Q: What does PET-OMAD-S (machine-learned potential) give for Ta2Nb2C3 in R-3m (remark: without LO-TO splitting)?
A: The top zone-centre optical mode is 657 cm-1.

Task: estimate the SevenNet-0 (machine-learned potential) result for Ru2CoCuAl2 in P4/mmm (remark: without LO-TO splitting).
Answer: top zone-centre optical mode 358 cm-1

Q: What does PET-OMat-S (machine-learned potential) give for W2Co3Pt4 in C2/m (remark: without LO-TO splitting)?
A: The top zone-centre optical mode is 222 cm-1.

Q: What does rVV10 give for PbMn2I6 in C2/m (remark: without LO-TO splitting)?
A: The top zone-centre optical mode is 152 cm-1.

Q: What does PET-OMAD-S+D3(BJ) (machine-learned potential) give for AlGeP in P3m1 (remark: without LO-TO splitting)?
A: The top zone-centre optical mode is 445 cm-1.

Q: What does DFT-LDA give for GaGeSe in R-3m (remark: without LO-TO splitting)?
A: The top zone-centre optical mode is 306 cm-1.

Q: What does GGA-PBEsol give for ZrCo4Ge6 in I-42m (remark: without LO-TO splitting)?
A: The top zone-centre optical mode is 337 cm-1.

Task: estimate the GGA-PBEsol result for BaYCuSe3 in P21/m (remark: without LO-TO splitting).
Answer: top zone-centre optical mode 208 cm-1

Q: What does r²SCAN give for Fe3Pt2Ni in C2/m (remark: without LO-TO splitting)?
A: The top zone-centre optical mode is 269 cm-1.

Task: estimate the PET-OMat-S (machine-learned potential) result for Ta4Rh5 in I4/mmm (remark: without LO-TO splitting).
Answer: top zone-centre optical mode 212 cm-1

Q: What does MACE-MPA-0 (machine-learned potential) give for Pd3Cu7 in C2/m (remark: without LO-TO splitting)?
A: The top zone-centre optical mode is 225 cm-1.

Q: What does PET-MAD-S 1.6 (machine-learned potential) give for RhPtPd4 in C2/m (remark: without LO-TO splitting)?
A: The top zone-centre optical mode is 223 cm-1.

Q: What does PET-OMat-S (machine-learned potential) give for Ba2NiP in R3m (remark: without LO-TO splitting)?
A: The top zone-centre optical mode is 205 cm-1.

Task: estimate the MACE-MPA-0 (machine-learned potential) result for Sn3AsTe2 in I4/mmm (remark: without LO-TO splitting).
Answer: top zone-centre optical mode 134 cm-1

Task: estimate the PET-OMat-S (machine-learned potential) result for SrMgAu in Pnma (remark: without LO-TO splitting).
Answer: top zone-centre optical mode 202 cm-1

Task: estimate the PET-OMat-S (machine-learned potential) result for V3Cu2 in I4/mmm (remark: without LO-TO splitting).
Answer: top zone-centre optical mode 301 cm-1

Task: estimate the MACE-MPA-0 (machine-learned potential) result for In2Al3PAs4 in Cm (remark: without LO-TO splitting).
Answer: top zone-centre optical mode 393 cm-1

Q: What does PET-MAD-S 1.6 (machine-learned potential) give for Mg3Au2In in P4/mmm (remark: without LO-TO splitting)?
A: The top zone-centre optical mode is 265 cm-1.

Q: What does rVV10 give for Ba5Ga in P4/mmm (remark: without LO-TO splitting)?
A: The top zone-centre optical mode is 92 cm-1.

Q: What does GGA-PBEsol give for Mg2La3In4 in C2/m (remark: without LO-TO splitting)?
A: The top zone-centre optical mode is 257 cm-1.

Q: What does SevenNet-l3i5 (machine-learned potential) give for In3Ga2PAs4 in Cm (remark: without LO-TO splitting)?
A: The top zone-centre optical mode is 322 cm-1.

Task: estimate the GGA-PBEsol result for InGa2Al2Sb5 in Cm (remark: without LO-TO splitting).
Answer: top zone-centre optical mode 312 cm-1

Q: What does GGA-PBEsol give for Ba2PtCuZn6 in R-3m (remark: without LO-TO splitting)?
A: The top zone-centre optical mode is 272 cm-1.

Task: estimate the GGA-PBEsol result for CaYCu2Ga4 in Amm2 (remark: without LO-TO splitting).
Answer: top zone-centre optical mode 232 cm-1

Task: estimate the SevenNet-0 (machine-learned potential) result for TaMo2CN2 in P-6m2 (remark: without LO-TO splitting).
Answer: top zone-centre optical mode 630 cm-1

Task: estimate the GGA-PBEsol result for HfTi2VO8 in Immm (remark: without LO-TO splitting).
Answer: top zone-centre optical mode 788 cm-1

Q: What does PET-MAD-S 1.6 (machine-learned potential) give for Zr6SiSb2 in P-62m (remark: without LO-TO splitting)?
A: The top zone-centre optical mode is 391 cm-1.

Q: What does GGA-PBEsol give for CsAsH2 in Cm (remark: without LO-TO splitting)?
A: The top zone-centre optical mode is 2036 cm-1.

Task: estimate the GGA-PBEsol result for Nb4Ru5Ir in P-1 (remark: without LO-TO splitting).
Answer: top zone-centre optical mode 246 cm-1

Task: estimate the SevenNet-l3i5 (machine-learned potential) result for Cs3K2AgSb2 in R-3m (remark: without LO-TO splitting).
Answer: top zone-centre optical mode 161 cm-1

Q: What does GGA-PBEsol give for ordered InAs0.2Sb0.8 in I-4 (remark: without LO-TO splitting)?
A: The top zone-centre optical mode is 202 cm-1.

Q: What does MACE-MPA-0 (machine-learned potential) give for ScMo5 in Cmmm (remark: without LO-TO splitting)?
A: The top zone-centre optical mode is 276 cm-1.